θ-tantalum nitride (P-6m2) was studied in TASK (remark: not checked against measurements), where its Sharvin conductance per unit area through the (0001) plane equals 0.0207 ×10¹⁵ S/m², its Sharvin conductance per unit area through the (10-10) plane equals 0.0314 ×10¹⁵ S/m², its Sharvin conductance per unit area through the (11-20) plane equals 0.0314 ×10¹⁵ S/m², its Sharvin conductance per unit area through the (10-11) plane equals 0.0274 ×10¹⁵ S/m² and its mean ballistic G/A, averaged over all planes equals 0.0282 ×10¹⁵ S/m².
Mg3Hg (R32) (r2SCAN structure) was studied in LAK, where its Sharvin conductance per unit area through the (0001) plane equals 0.412 ×10¹⁵ S/m², its Sharvin conductance per unit area through the (10-10) plane equals 0.438 ×10¹⁵ S/m², its Sharvin conductance per unit area through the (11-20) plane equals 0.434 ×10¹⁵ S/m² and its Sharvin conductance per unit area through the (10-11) plane equals 0.436 ×10¹⁵ S/m².
α-TiCr2 was studied in LAK (remark: not checked against measurements), where its Sharvin conductance per unit area through the (001) plane equals 0.523 ×10¹⁵ S/m², its Sharvin conductance per unit area through the (110) plane equals 0.537 ×10¹⁵ S/m², its Sharvin conductance per unit area through the (111) plane equals 0.538 ×10¹⁵ S/m² and its mean ballistic G/A, averaged over all planes equals 0.536 ×10¹⁵ S/m².
Bi2PdO4 (I4cm) (r2SCAN structure) was studied in r²SCAN (remark: it has a gap, or nearly one, in some functional, so may be no metal), where its Sharvin conductance per unit area through the (001) plane equals 0.112 ×10¹⁵ S/m², its Sharvin conductance per unit area through the (100) plane equals 0.0977 ×10¹⁵ S/m², its Sharvin conductance per unit area through the (110) plane equals 0.0975 ×10¹⁵ S/m², its Sharvin conductance per unit area through the (101) plane equals 0.112 ×10¹⁵ S/m² and its Sharvin conductance per unit area through the (111) plane equals 0.113 ×10¹⁵ S/m².
Within LAK, LuRh3B2 (P6/mmm) (r2SCAN structure) is found to have a Sharvin conductance per unit area through the (0001) plane of 0.979 ×10¹⁵ S/m², a Sharvin conductance per unit area through the (10-10) plane of 0.320 ×10¹⁵ S/m², a Sharvin conductance per unit area through the (11-20) plane of 0.325 ×10¹⁵ S/m² and a Sharvin conductance per unit area through the (10-11) plane of 0.835 ×10¹⁵ S/m².
Within r²SCAN, CaRhIn (Pnma) (r2SCAN structure, axes b < a < c) is found to have a Sharvin conductance per unit area through the (001) plane of 0.468 ×10¹⁵ S/m², a Sharvin conductance per unit area through the (100) plane of 0.442 ×10¹⁵ S/m², a Sharvin conductance per unit area through the (010) plane of 0.514 ×10¹⁵ S/m², a Sharvin conductance per unit area through the (110) plane of 0.534 ×10¹⁵ S/m², a Sharvin conductance per unit area through the (101) plane of 0.443 ×10¹⁵ S/m² and a Sharvin conductance per unit area through the (011) plane of 0.527 ×10¹⁵ S/m².
Within r²SCAN+SOC, CaIrSi3 (I4mm) (r2SCAN structure) is found to have a Sharvin conductance per unit area through the (001) plane of 0.506 ×10¹⁵ S/m², a Sharvin conductance per unit area through the (100) plane of 0.428 ×10¹⁵ S/m², a Sharvin conductance per unit area through the (110) plane of 0.440 ×10¹⁵ S/m², a Sharvin conductance per unit area through the (101) plane of 0.457 ×10¹⁵ S/m² and a Sharvin conductance per unit area through the (111) plane of 0.446 ×10¹⁵ S/m².
SrPd2P2 (I4/mmm) (r2SCAN structure) was studied in LAK, where its Sharvin conductance per unit area through the (001) plane equals 0.630 ×10¹⁵ S/m², its Sharvin conductance per unit area through the (100) plane equals 0.478 ×10¹⁵ S/m², its Sharvin conductance per unit area through the (110) plane equals 0.483 ×10¹⁵ S/m², its Sharvin conductance per unit area through the (101) plane equals 0.515 ×10¹⁵ S/m² and its Sharvin conductance per unit area through the (111) plane equals 0.498 ×10¹⁵ S/m².
Within LAK, Sc2MgGa2 (P4/mbm) (r2SCAN structure) is found to have a Sharvin conductance per unit area through the (001) plane of 0.550 ×10¹⁵ S/m², a Sharvin conductance per unit area through the (100) plane of 0.379 ×10¹⁵ S/m², a Sharvin conductance per unit area through the (110) plane of 0.371 ×10¹⁵ S/m², a Sharvin conductance per unit area through the (101) plane of 0.540 ×10¹⁵ S/m² and a Sharvin conductance per unit area through the (111) plane of 0.521 ×10¹⁵ S/m².
D024 HfPd3 (P63/mmc) (r2SCAN structure) was studied in r²SCAN+SOC, where its Sharvin conductance per unit area through the (0001) plane equals 0.245 ×10¹⁵ S/m², its Sharvin conductance per unit area through the (10-10) plane equals 0.175 ×10¹⁵ S/m², its Sharvin conductance per unit area through the (11-20) plane equals 0.172 ×10¹⁵ S/m² and its Sharvin conductance per unit area through the (10-11) plane equals 0.185 ×10¹⁵ S/m².
Within TASK, LiPdIn2 (Fm-3m) (remark: not checked against measurements) is found to have a Sharvin conductance per unit area through the (001) plane of 0.631 ×10¹⁵ S/m², a Sharvin conductance per unit area through the (110) plane of 0.642 ×10¹⁵ S/m², a Sharvin conductance per unit area through the (111) plane of 0.667 ×10¹⁵ S/m² and a mean ballistic G/A, averaged over all planes of 0.648 ×10¹⁵ S/m².
LuIrGe (Pnma) (r2SCAN structure, axes b < a < c) was studied in r²SCAN+SOC, where its Sharvin conductance per unit area through the (111) plane equals 0.211 ×10¹⁵ S/m².